First-principles data

When a gain peak (mostly the Si-H stretch of SiH bonded to Ge and two Si) in the infrared difference spectrum (after less before, reacting groups only, field normal to the surface, 20 cm-1 line width) of the step GeH3* → GeH* + H2(g) (at two bonded surface atoms (Ge-GeH3 and Ge-H)) on otherwise H-terminated Si(110) (slab model with a cell area of 1.3 nm²) is calculated with r²SCAN+rVV10 (remark: not checked against measurements; the product may have lower forms), the IR intensity increase ΔI per cell, as one line of the same peak height is 3.5 km/mol.
We ran optB86b-vdW on r²SCAN geometries on Os diffusion via vacancies in cubic platinum dialuminide in Fm$\bar{3}$m, cubic (replacing aluminum, with an aluminum-site vacancy as its partner) (remark: the same calculation in r2SCAN missed its lab check) and found that its diffusion activation energy at constant vacancy concentration is 1.54 eV.
When gaseous TaF5(OH2) (name: aquapentafluorotantalum) is calculated with CCSD(T)//ωB97X-D3(BJ) (remark: not checked against measurements), the VIE is 14.31 eV, the adiabatic IE with rearrangement upon ionization is 11.95 eV, the vertical electron affinity EA_v is 0.27 eV, the adiabatic electron affinity is 0.66 eV and the anion vertical detachment energy is 1.88 eV.
We ran optB88-vdW//rev-vdW-DF2 on the reaction Ni(tmeda)(CH3)Cl* → Ni(tmeda)Cl* + CH3* on Al-terminated Ni2Al3(10-11) (tmeda: tetramethylethylenediamine) (remark: this method puts whole depositions too far uphill; a bond is so stretched that an adsorbate may be little more than its pieces) and found that its Δ$_r$E for separately adsorbed species is -0.83 eV.
We ran r²SCAN+rVV10//rev-vdW-DF2 on adsorbed CH$_3$CHOH on Mo(110) with preadsorbed Cl at 8.9 atoms/nm² (periodic surface cell of 1.12 square nanometres) (remark: the same calculation in rev-vdW-DF2 missed its lab check on clean surfaces; the layer rearranges into a higher form than its reference, and a lower one may exist; an adsorbed state may be short-lived) and found that its formation energy taking CH$_4$(g), H$_2$O(g) and H$_2$(g) as reference states is 3.02 eV and its adsorption energy difference from the bare surface (positive if weaker) is 1.98 eV.
We ran r²SCAN ΔSCF on HSE06 geometries on an Al atom (bonded to 3 O at 1.77 to 1.79 Å and 1 N at 1.78 Å; bonded to the added N; 5.1 Å into the amorphous Al2O3 from the interface) at an O vacancy with added N (charge -1; 5.3 Å into the amorphous Al2O3 from the interface) in a stack of amorphous Al2O3 on amorphous InGaZn4O7 (remark: atoms' shifts narrowly missed their lab check; one small model of the interface; the frozen core made Al's shifts 12% off in test molecules) and found that its Al 2p binding energy shift relative to the average inside the defect-free amorphous Al$_2$O$_3$ is -1.10 eV.
We ran HSE06 on the Na$_{Zn}$-Ag$_{Zn}$ associate in zinc blende ZnS (lowest-energy configuration for each charge state) (remark: not checked against measurements) and found that its (0/-1) charge transition level above the VBM at -1.5% hydrostatic volume change is 0.828 eV, its (0/-1) charge transition level above the VBM at +1.5% hydrostatic volume change is 0.878 eV, its defect level (0/-1) above E$_v$ with -2% biaxial strain in the (001) plane, in the energetically preferred orientation is 0.872 eV, its defect level (0/-1) above E$_v$ with +2% biaxial strain in the (001) plane, in the energetically preferred orientation is 0.821 eV, its ε(0/-1) − E$_{VBM}$ for the lowest-energy orientation under [110] uniaxial stress at -1% strain is 0.843 eV and its ε(0/-1) − E$_{VBM}$ for the lowest-energy orientation under [110] uniaxial stress at +1% strain is 0.851 eV.
When an O atom (in Br2HHfO; bonded to H and Hf, and to Hf of the surface) of the adsorbed product of the step O-HfBr3* + H2O → O-HfBr2(OH)* + HBr (earlier: HfBr4 binds at O-H and loses Br as HBr) on hydroxyl-covered monoclinic HfO$_2$($\bar{1}$11) with OH densities of 2.3 nm⁻² (terminal) and 2.3 nm⁻² (bridging) (0.76 nm⁻² coverage) is calculated with r²SCAN on r²SCAN+rVV10 geometries (remark: the product may have lower forms), the ground-state q$_{Bader}$(O) is -1.27 e, the Bader charge of O with the core hole (hole charge included) is -0.96 e and the number of electrons gained by the adsorbate on core-hole formation from Bader analysis, which overestimates the charge transfer is 0.26.
We ran ωB97M-V//ωB97X-D3(BJ) on the gas-phase conversion of W(CH$_3$O)$_2$F$_4$ to W(CH$_3$O)$_3$F$_3$ via protonolysis by CH$_3$OH with release of HF (remark: this method missed its lab check on transition metals' reaction enthalpies) and found that its ΔH of reaction at 298 K is 7.8 kJ/mol, its reaction free energy ΔG at 100 °C and 1 bar is 13.5 kJ/mol, its reaction free energy ΔG at 200 °C and 1 bar is 15.6 kJ/mol, its reaction free energy ΔG at 300 °C and 1 bar is 17.7 kJ/mol and its reaction free energy ΔG at 400 °C and 1 bar is 19.7 kJ/mol.
When the band of the O-H stretch of hydrogen-bonded OH bonded to two Al and Hf (one mode per cell) at the reacting site after the step O-H* + O-Hf(OH)3* → (O)2Hf(OH)2* + H2O (earlier: HfCl4 binds at O-H and loses Cl as HCl, then H2O replaces the grafted group's Cl with OH, releasing HCl (three times)) on (0001)-oriented α-Al$_2$O$_3$ with a hydroxylated surface (15.3 bridging OH sites/nm²) (slab model with a cell area of 1.4 nm²) is calculated with r²SCAN+rVV10 (remark: such values missed their lab check in r2SCAN+rVV10; the product may have lower forms; rough for a hydrogen-bonded group), the 0→1 transition wavenumber (Morse oscillator estimate) is 3262 1/cm.
We ran r2SCAN on an O atom (bonded to 1 In and 3 Zn; 2.91 Å from the defect) at an O vacancy holding one H (charge +1; as H on metal; the missing O was bonded to 1 In, 1 Ga and 2 Zn; nearest metals Zn at 1.8 Å, Zn at 1.9 Å, In at 2.2 Å, Ga at 2.3 Å and Zn at 3.4 Å) in In-Ga-Zn oxide (amorphous, 2:1:3 metal atomic ratio) (remark: not checked against measurements; a learned potential made the glass; without the cell's charged background, about 0.2 eV higher per unit of positive charge; with the core hole its sign may differ) and found that its initial-state O 1s binding energy relative to the average for oxygen in the defect-free film is -0.40 eV and its change in the atom's initial-state O 1s binding energy on introducing the defect is 0.05 eV.
When the reaction O-Ni(iPr-amd)* + H2O + H2O → O-Ni(OH)* + HiPr-amd + H2O (co-reactant's ligand exchange; following O-H* + Ni(iPr-amd)2 → O-Ni(iPr-amd)* + HiPr-amd; the grafted Ni is bonded to one O and one OH of the surface; iPr-amd = N,N'-diisopropylacetamidinato) on α-cristobalite SiO2(101) with 4.9 single silanols per nm² (1.63 nm² cell) is calculated with r²SCAN+rVV10 (remark: the reference surface isn't in its lowest form; the reference surface relaxed to a lower form), the TS distance between the H and O atoms that become bonded is 1.26 angstrom, the TS distance between the H and N atoms that become bonded is 1.29 angstrom, the TS distance between the Ni and O atoms that become bonded is 2.01 angstrom, the TS bond length of the shorter of the two O–H bonds that are cleaved is 1.16 angstrom, the R(O-H) in the transition-state geometry, longer of the two bonds broken is 1.21 angstrom and the TS bond length of the shorter of the two Ni–N bonds that are cleaved is 2.03 angstrom.
We ran r²SCAN+rVV10 on a bilayer of GaSe-type GaInS2 (S-Ga-In-S from the bottom) midway between AbbA BccB and AbbA CaaC stacking (stacking order: bottom → top, anions: uppercase) (remark: not checked against measurements) and found that its relative energy with respect to AbbA BccB stacking is 17.00 meV per unit cell, its vertical separation between the closest atomic planes of neighboring layers is 3.221 angstrom and its potential step (top vacuum minus bottom vacuum) is -780.5 mV.
When the noncentrosymmetric orthorhombic Pca2₁ polymorph of ZrO$_2$ (pinned to the (101) surface mesh of the polar phase at +3% biaxial strain, own lowest-energy film orientation) is calculated with HSE06 on r²SCAN+rVV10 geometries (remark: not checked against measurements), the offset of the highest occupied level from that of the polar Pca2_1 film, aligned at the anions is 0.00 eV and the conduction band edge relative to that of the polar Pca21 film, with levels aligned at the anions is 0.00 eV.
When a Zn atom (bonded to 4 O; 2.39 Å from the defect) (the lower in coupling of 2 such) at interstitial H (charge -1; as a hydroxyl; nearest metals Zn at 2.4 Å, Zn at 2.4 Å, Zn at 2.4 Å, Zn at 2.7 Å and Ga at 2.9 Å) in Ga-Zn-O in the amorphous phase (Ga:Zn at. ratio 1:2) is calculated with r2SCAN (remark: such values missed their lab check; a learned potential made the glass; it may ionize in a larger cell; metals trap two of the electrons, and in HSE06 such forms are almost never as stable as charge +1; includes a lasting rearrangement of the glass; the sign means little, as η is near 1), the nuclear quadrupole coupling constant C_Q of ⁶⁷Zn is -26.0 MHz and the EFG tensor asymmetry is 0.91.
When the etch step (*Ge)2(*GeH)Ge(OH) + H2O(g) → (*Ge)2Ge(OH)2 + *GeH2 (H2O breaking the Ge-Ge dimer bond) on Ge(100)-(2×1) surface with one OH and one H per dimer (all OH on the same side of the dimer row) (Ge centre, initial d(Ge–O) = 1.80 Å, d(Ge–Ge) = 2.44, 2.45, 2.51 Å, breaking the bond initially 2.51 Å long, 1.28 nm² cell) is calculated with transition-state theory on RPBE//r²SCAN+rVV10 (remark: r2SCAN+rVV10 missed its lab check on barriers), the log₁₀[r(1 Torr, 25 °C)/s⁻¹] for reaction from the gas phase (r per free site) is -16.4, the log₁₀[r(1 Torr, 250 °C)/s⁻¹] for reaction from the gas phase (r per free site) is -8.6, the log₁₀[r(1 Torr, 600 °C)/s⁻¹] for reaction from the gas phase (r per free site) is -4.4, the decadic logarithm of the barrier-crossing rate constant in s⁻¹ from the adsorbed state at 25 °C is -10.5 and the decadic logarithm of the barrier-crossing rate constant in s⁻¹ from the adsorbed state at 250 °C is -1.1.
We ran B3LYP-D4/C-PCM on the second transition state in the aqueous cleavage of the Si-O bond of Si(CH=CH2)(CH3)2-OSiH3 (a cluster model of a silylated oxide or low-k film) by HF (3 further explicit waters, etchant at 1 mol/L, associative path; at this point: Si-O breaks and 2 H transfers) and found that its silicon–oxygen separation along the bond to the leaving group is 1.862 angstrom and its modulus of the imaginary frequency ω$_i$ is 487 1/cm.
We ran transition-state theory on r²SCAN+rVV10 on Os_1 on monolayer MoSe$_2$ (remark: this method missed its lab check on barriers; the adatom is metastable, as it's lower once it enters or rearranges the surface; assumes that the spin changes freely along the path) and found that its adatom hop rate per path along the easy diffusion direction at 25 °C is 2.4e-08 s⁻¹, its adatom hop rate per path along the easy diffusion direction at 100 °C is 0.00038 s⁻¹, its adatom hop rate per path along the easy diffusion direction at 250 °C is 23 s⁻¹ and its adatom hop rate per path along the easy diffusion direction at 400 °C is 10000 s⁻¹.
When Tm-substituted polar orthorhombic HfO$_2$ with Tm on 6.25% of cation sites and 1.56% of the O sites vacant to compensate it (zero external stress, one special quasi-random Hf$_{30}$Tm$_2$O$_{63}$ cell, domain-wall-free switching with interchange of the spacer and polar layers) is calculated with r²SCAN+rVV10 (remark: another path to the same state is lower; 4f levels left out), the volume per cation at the transition state is 35.52 Å^3 and the theoretical band gap (at the transition state) is 4.01 eV.
When the reaction SiH3* → SiH2* + H* (further dissociation; following SiH3(NiPr2) → SiH3* + NiPr2*; the grafted Si is bonded to one O of the surface) on adsorbate-free (10$\bar{1}$0) surface of wurtzite-type ZnO (1.34 nm² simulation cell) is calculated with transition-state theory on r²SCAN+rVV10 (remark: not checked against measurements), the decadic logarithm of the kinetic constant for passing over the barrier, k in s⁻¹, at 100 °C is 8.0, the decadic logarithm of the kinetic constant for passing over the barrier, k in s⁻¹, at 200 °C is 8.8, the decadic logarithm of the kinetic constant for passing over the barrier, k in s⁻¹, at 300 °C is 9.4 and the decadic logarithm of the kinetic constant for passing over the barrier, k in s⁻¹, at 400 °C is 9.7.
We ran LAK on r²SCAN geometries on an O atom (bonded to 1 In and 3 Zn; 3.52 Å from the defect) at an O vacancy with one H 2.2 Å away (charge -1; as H on metal; the missing O was bonded to 1 In, 1 Ga and 1 Zn; the metals nearest to the vacant site are In at 1.6 Å, Ga at 1.7 Å, Zn at 2.5 Å, Zn at 2.7 Å and Ga at 3.7 Å) in a-InGaZnO$_4$ (remark: such values missed their lab check; a learned potential made the glass; metals trap two of the electrons, and in HSE06 such forms are almost never as stable as charge +1) and found that its electric quadrupole coupling constant C_Q of the O-17 nucleus is 1.27 MHz.
We ran LDA on a (111) BaTiO$_3$/BaSnO$_3$ perovskite SL (2/2 cation-layer stacking, stress-free) (remark: not checked against measurements) and found that its ΔE$_f$ w.r.t. 0.5 BaTiO$_3$ + 0.5 BaSnO$_3$ (both perovskite) is -4.8 meV per formula unit.
When the gas-phase dissociative electron attachment e⁻ + PtF5 → PtF4⁻ + F is calculated with CCSD(T)//ωB97X-D3(BJ) (remark: not checked against measurements), the thermochemical threshold E$_{th}$(0 K) is -4.06 eV.
We ran LC-ωPBE-D3(BJ)/SMD//B3LYP-D4 on the aqueous cleavage of the Si-O bond of SiF3-OHf(OH)3 (a cluster model of a silicate of Hf) by H3PO4 (3 further explicit waters, etchant at 1 mol/L, associative path) (remark: this method missed its lab check; includes the metal's uptake of water; the metal may hold too few waters; forms with a further bridge, which can be much lower, were left out) and found that its Gibbs free energy of the product complex relative to the separated reactants at 25 °C is -41.3 kJ/mol.